| crystal | symmetry | system | method | cell volume per atom [A^3/atom] |
|---|---|---|---|---|
| Re2Pb | I4/mmm, no. 139 | - | PET-OMAD-S (machine-learned potential) | 18.0 |
| Cd2Hg2S3Te | P3m1, no. 156 | - | Stillinger-Weber (force field) | 27.0 |
| ScInAl4N6 | Cm, no. 8 | - | PET-MAD-S 1.6 (machine-learned potential) | 11.7 |
| iron palladium | R-3m, no. 166 | ferromagnetic (11-20) sheets with alternating magnetization | PBEsol | 13.2 |